optB86b-vdW run on C10H2CuF12O4 (space group P-1), at 2 GPa finished: largest on-site spin moment = 0.564 Bohr magnetons